First-principles data

| Formula | Symmetry | System | Functional | Remark | Result | experimental value |
|---|---|---|---|---|---|---|
| MgZn<sub>4</sub>S<sub>5</sub> | R3m | -1.5% biaxial strain in the (0001) plane | r2SCAN | without LO-TO splitting | maximum zone-center phonon frequency (no LO-TO splitting) 411 cm⁻¹ | - |
| InAlPSb | R3m | +2% uniaxial strain along [11-20] | MACE-MPA-0+D3(BJ) (machine-learned potential) | - | V/N 27.2 Å³/atom | - |
| NaLi2F3 | P2/m | - | LAK | - | calculated band gap E<sub>g</sub> 8.50 eV | - |
| AgAl<sub>3</sub> | P4/mmm | - | RPBE+SOC | - | V/N 17.1 Å³/atom | - |
| Ge<sub>9</sub>Si | R3m | - | HSE06 | - | calculated band gap E<sub>g</sub> 0.91 eV | - |
| MnSnS<sub>3</sub> | R3m | - | r2SCAN+rVV10 | - | calculated band gap E<sub>g</sub> 0.00 eV | - |
| Mg<sub>3</sub>SeTe<sub>2</sub> | P3m1 | - | r2SCAN | - | density 3.625 g/cm^3; avg. NN distance r<sub>NN</sub> 2.679 Å; unit-cell parameter a 4.452 Å; unit cell dimension c 21.73 Å; mean bond length between the Mg site and its 4 nearest neighbours 2.726 Å | - |
| CdHgSe<sub>2</sub> | P3m1 | +2.4% uniaxial strain along [1-100] | PBE | - | lowest q = 0 optical phonon frequency ν<sub>opt</sub> (minus sign if imaginary) 27.47 cm⁻¹ | - |
| CoFe | P-6m2 | - | PBE | - | DOS within ~0.2 eV of E<sub>F</sub> 1.829 states/eV per atom; Fermi velocity averaged over the Fermi surface 2.447 10⁵ m/s | - |
| cubic Ag2O | Pn-3m | - | PBEsol | doubtful | c<sub>11</sub> 88.71 GPa; c<sub>12</sub> 86.95 GPa | - |
| tetragonal perovskite strontium hafnate | - | +4.5% biaxial strain in the (001) plane | PBE | - | mean in-plane stress σ<sub>∥</sub> (positive = tensile) 11.53 GPa | - |
| Al<sub>2</sub>PAs | P3m1 | - | LDA | - | V/N 21.2 Å³/atom | - |
| Ba<sub>5</sub>Cl<sub>2</sub>Br<sub>8</sub> | P4/n | - | r2SCAN | - | E<sub>f</sub> -2.73 eV per atom | - |
| silica | P1 | +2% biaxial strain in the (001) plane | PET-MAD-S 1.6 (machine-learned potential) | - | E<sub>strain</sub> 4.353 meV per atom; mean in-plane stress σ<sub>∥</sub> (positive = tensile) 2.095 GPa | - |
| CsCl-type IrAl | - | at 6 GPa | LDA | - | V/N 12.8 Å³/atom | - |
| α-beryllium oxide | - | -0.8% uniaxial strain along [0001] | GW (G₀W₀@LDA) | - | calculated direct band gap 10.73 eV | unstrained BeO (wurtzite, P63mc): band gap = 10.5 eV (approximate value) |
| La<sub>2</sub>Ni<sub>4</sub>Zn<sub>3</sub>Ge<sub>3</sub> | P6/mmm | -2.4% biaxial strain in the (0001) plane | PBEsol | - | V/N 15.6 Å³/atom | - |
| PtCoPd | Imm2 | - | EAM (force field) | - | V/N 13.5 Å³/atom | - |
| Ag<sub>2</sub>NiSn | Pm | - | PBE | - | DOS within ~0.2 eV of E<sub>F</sub> 0.400 states/eV per atom | - |
| Tl<sub>3</sub>BrI<sub>2</sub> | P4/mmm | - | PBEsol | - | V/N 33.6 Å³/atom | - |
| Li<sub>2</sub>V<sub>3</sub>NbO<sub>8</sub> | Cc | - | PBE+U | - | E<sub>f</sub> -2.66 eV per atom | - |
| Ti<sub>2</sub>TaVSi<sub>4</sub> | Pmmm | - | PBEsol | - | elastic Debye temperature θ<sub>D</sub> 461.8 K | - |
| In<sub>2</sub>GaAlSe<sub>6</sub> | P-6m2 | - | PBE | - | lowest q = 0 optical phonon frequency ν<sub>opt</sub> (minus sign if imaginary) -119.9 cm⁻¹ | - |
| ThPd<sub>2</sub>H<sub>2</sub> | P6/mmm | - | r2SCAN | - | E<sub>f</sub> -0.56 eV per atom | - |